Ag₂RuNbO₆ (C2)
functional: HSE06
magnetization M: 0.00 μB per atom

MnGeO₄ (I4₁md)
functional: r2SCAN+U+rVV10
mean atomic volume: 9.2 Å3/atom

CsCl-type CsI
functional: r²SCAN
magnetization M: 0.00 μB per atom

wolframite-type MgWO₄
functional: r²SCAN
D_calc: 6.89 g/cc
decomposition energy ΔEd (compound minus competing phases): -99 meV per atom
crystal binding energy relative to isolated atoms: 6.16 eV per atom
experiment: density 6.89 g/cm³

Cs₂PdPb₅ (Cmcm)
functional: r2SCAN+rVV10
heat of formation: -0.27 eV per atom

Sr2NiCoO5 (Ima2)
functional: r2SCAN+U
remark: the magnetic order is undecided
highest magnetic moment on any atom: 2.77 μ_B
magnetic polarization J: 0.10 T
spin polarization ratio at the Fermi energy (absolute value): 100 %
ferromagnetic stabilization energy relative to the lowest competing magnetic order: -35 meV per magnetic atom

Ag₂BaGeSe₄ (I222)
functional: PBE
calculated direct band gap: 0.23 eV
experiment: band gap 1.57 eV (orthorhombic)

CaFe₅O₈ (I4̄m2)
functional: r2SCAN+U
calculated energy gap: 0.44 eV

Al₂VO₃(OH)₃ (Pnma)
functional: r2SCAN+U+rVV10
calculated direct band gap: 1.24 eV

Li₂RuRh₃Ga₂ (Pn3̄m)
functional: r²SCAN
mean atomic volume: 12.8 Å3/atom

MnFe₂Ir₄ (I4/mmm)
functional: r²SCAN
heat of formation: -0.19 eV per atom

RbKBe₂O₃ (Pnma)
functional: r2SCAN+rVV10
bulk modulus K: 56 GPa